Task: estimate the DFT (PBE) result for the (110) surface of C-type Lu$_2$Si$_2$O$_7$ (15.8 Å thick) (remark: doubtful: it includes the strain energy of another functional's geometry).
Answer: surface energy 0.96 J/m2

Q: What does DFT (PBEsol) give for the (010) surface of ScVSiGe (space group #26) (5.1 Å thick)?
A: The surface energy is 1.99 J/m2.

Q: What does DFT (PBE) give for the (110) surface of Ca$_4$ZnO$_5$ (space group #87) (10.6 Å thick)?
A: The surface energy is 1.06 J/m2.

Q: What does DFT (PBEsol) give for the (010) surface of ordered NbAs$_{0.5}$P$_{0.5}$ (space group #7) (4.8 Å thick)?
A: The surface energy is 1.96 J/m2.

Task: estimate the DFT-LDA result for the (11-20) surface of ordered Hf$_{0.75}$Ti$_{0.25}$C (space group #166) (4.8 Å thick).
Answer: surface energy 4.11 J/m2

Task: estimate the PET-OMat-S (machine-learned potential) result for the (0001) surface of Na3As-type Rb$_3$As (space group #194) (10.9 Å thick).
Answer: surface energy 0.15 J/m2

Task: estimate the DFT (PBEsol) result for the (11-20) surface of SnCdTe$_2$ (space group #166) (6.5 Å thick).
Answer: surface energy 0.45 J/m2

Q: What does r2SCAN meta-GGA give for the (100) surface of rutile VO$_2$ (11.3 Å thick) (remark: doubtful: it includes the strain energy of another functional's geometry)?
A: The surface energy is 0.73 J/m2.